First-principles data

- Hf$_3$O$_8$Ti [Cmmm, No. 65]: r2SCAN V/N 10.3 Å³/atom
- MoS$_2$Se$_2$W [P-6m2, No. 187], +1% uniaxial deformation along [1-100]: CHGNet 0.3.0+D3(BJ) (machine-learned potential) V/N 18.7 Å³/atom
- N$_5$Nb$_3$TaV [R3m, No. 160], at 8 GPa: r2SCAN V/N 10.1 Å³/atom
- GaInSSe [P3m1, No. 156], ε$_{biax}$ = +1.5% in the (0001) plane: PBE+D3(BJ) V/N 25.9 Å³/atom